| Crystal | Symmetry | System | Functional | Remark | Result |
|---|---|---|---|---|---|
| MnP-type NiSi | Pnma | (100) surface, 5.1 Å film | DFT-PBE | - | density of states within about 0.2 eV of the Fermi level 0.751 states/eV per atom |
| rock-salt YBi | Fm-3m | (001) surface, 9.5 Å film | RPBE | - | density of states within about 0.2 eV of the Fermi level 0.126 states/eV per atom |
| Nb₂CO | R-3m, No. 166 | - | DFT-PBE | - | density of states within about 0.2 eV of the Fermi level 0.298 states/eV per atom |
| (1 1 0)-oriented CuAl surface | P4/mmm, No. 123 | 11.8 Å film | DFT (LDA) | - | density of states within about 0.2 eV of the Fermi level 0.340 states/eV per atom |
| PtPdGeSi | P21/m | (010) surface, 3.6 Å film | DFT-PBE | - | density of states within about 0.2 eV of the Fermi level 0.635 states/eV per atom |
| (1 0 0)-oriented NiTiSi₂ surface | Pmn2₁, No. 31 | 3.8 Å film | DFT-PBEsol | - | density of states within about 0.2 eV of the Fermi level 0.581 states/eV per atom |
| (0 0 1)-oriented Li surface | Fm-3m, No. 225 | 17.2 Å film | DFT (LDA) | - | density of states within about 0.2 eV of the Fermi level 0.499 states/eV per atom |
| (0 1 0)-oriented Nb₂TaCN₂ surface | Imm2, No. 44 | 4.4 Å film | DFT-PBEsol | - | density of states within about 0.2 eV of the Fermi level 0.356 states/eV per atom |
| Fe2Pt3Ni | P2/m | - | WC | - | density of states within about 0.2 eV of the Fermi level 0.969 states/eV per atom; spin polarisation near the Fermi level -53.73 %; largest spin moment on one atom 3.016 μB |
| NbHfC₂ | Pmmn, No. 59 | - | DFT (LDA) | - | density of states within about 0.2 eV of the Fermi level 0.318 states/eV per atom |
| (1 1 1)-oriented Fe₃Ge surface | Pm-3m, No. 221 | 8.3 Å film | DFT-PBE | - | density of states within about 0.2 eV of the Fermi level 0.659 states/eV per atom; spin polarisation near the Fermi level -50.97 %; largest spin moment on one atom 2.312 μB |
| Pt2GeSi | Pmma | (100) surface, 5.0 Å film | WC | - | density of states within about 0.2 eV of the Fermi level 0.166 states/eV per atom |
| (1 1 1)-oriented bcc Fe surface | - | 5.6 Å film | optB88-vdW | - | density of states within about 0.2 eV of the Fermi level 1.517 states/eV per atom; spin polarisation near the Fermi level 4.59 %; largest spin moment on one atom 2.820 μB |
| (1 1 0)-oriented PbAuNa surface | Fmmm, No. 69 | 7.3 Å film | optB88-vdW | - | density of states within about 0.2 eV of the Fermi level 0.414 states/eV per atom |
| RuNi | R-3m | - | DFT-PBEsol | - | density of states within about 0.2 eV of the Fermi level 1.324 states/eV per atom; mean Fermi velocity 3.621 10⁵ m/s |
| CoWP | Pnma | (001) surface, 6.7 Å film | DFT-PBEsol | - | density of states within about 0.2 eV of the Fermi level 0.707 states/eV per atom |
| (11-20)-oriented MoN surface | P6₃/mmc, No. 194 | 7.1 Å film | DFT-PBE | - | density of states within about 0.2 eV of the Fermi level 0.592 states/eV per atom |
| (1 1 0)-oriented Heusler SnNi₂Mn surface | - | 6.3 Å film | DFT-r2SCAN | - | density of states within about 0.2 eV of the Fermi level 0.477 states/eV per atom; spin polarisation near the Fermi level -14.77 %; largest spin moment on one atom 3.991 μB |
| alpha-AuSe | - | nanosheet, 2 layers | PBE+D3(BJ) | - | density of states within about 0.2 eV of the Fermi level 0.161 states/eV per atom |
| (10-10)-oriented VTaC₂ surface | R-3m, No. 166 | 3.5 Å film | DFT-PBEsol | - | density of states within about 0.2 eV of the Fermi level 0.586 states/eV per atom |
| HfNi2Sb | P63/mmc | (10-10) surface, 10.8 Å film | WC | - | density of states within about 0.2 eV of the Fermi level 0.703 states/eV per atom |
| TiZrS₂Se₂ | Pm, No. 6 | nanosheet, 1 layer | PBE+D3(BJ) | doubtful | density of states within about 0.2 eV of the Fermi level 0.121 states/eV per atom |
| (0 0 1)-oriented NiCoGeSi surface | P2₁/m, No. 11 | 5.9 Å film | DFT-PBEsol | - | density of states within about 0.2 eV of the Fermi level 0.673 states/eV per atom |
| (0 1 0)-oriented WNb surface | Cmmm, No. 65 | 9.1 Å film | BLYP | - | density of states within about 0.2 eV of the Fermi level 0.909 states/eV per atom |